{"formula": "triclinic KSn2MoF8", "sg": "P-1, #2", "xc": "r2SCAN+U", "electric field gradient Vzz at K [×10²¹ V/m²]": 2.99, "quadrupole asymmetry parameter for potassium": 0.41, "modulus of the potassium nuclear quadrupole coupling e²Qq/h [MHz]": 4.36, "highest ν_NQR(K) [MHz]": 2.24, "electric field gradient Vzz at Sn [×10²¹ V/m²]": -21.2, "quadrupole asymmetry parameter for tin": 0.18}
{"formula": "monoclinic Sr3Au4Si2", "sg": "C2/m, #12", "xc": "r2SCAN", "Fermi-level density of states g(EF) in the presence of SOC [per eV per atom]": 0.43}
{"formula": "rhombohedral Sr3GaRhO6", "sg": "R-3c, #167", "xc": "HSE06", "theoretical bandgap [eV]": 3.9}
{"formula": "hexagonal Y6WTe2", "sg": "P-62m, #189", "xc": "r2SCAN+rVV10", "Te 5p electron count per atom (filled states)": 4.5, "occupied Te 5p band center relative to the Fermi level [eV]": -4.51}